Calculated properties

1. ZnTe cluster model Zn(OH)(H₂O)₂-TeH in the intermediate state of its Zn–Te bond-breaking reaction with HF in water, 3 further explicit waters, etchant at 1 mol/L, a path on which the metal first binds the new group; at this point: with the bond whole and a new group other than water on the metal: ωB97M-V/SMD//B3LYP-D4 Zn-Te Wiberg bond order (bond to the leaving group) 0.46, intrinsic atomic orbital (IAO) charge on the Zn center 1.43 e, intrinsic atomic orbital (IAO) charge of the departing tellurium -0.66 e, Wiberg bond index (WBI) for the new Zn-F bond 0.12